Calculated properties

Formula, Case, Functional, Result
polar Pca2₁ phase of ZrO₂ with 6.25 cat.% Ca and 12.5 cat.% Nb, "stress-free, one quasi-random Zr26Nb4Ca2O64 cell, lowest unconstrained path found for polarization reversal in 32 formula units", r²SCAN+rVV10, volume per cation site (at the transition state) 33.93 Å³; computed band gap (at the transition state) 3.6 eV
rock salt ZnO with Ce on 2.08% of the cation sites and compensating vacancies on 2.08% of the cation sites, "stress-free, one quasi-random Zn46CeO48 cell", r²SCAN+rVV10, volume per cation site 19.48 Å³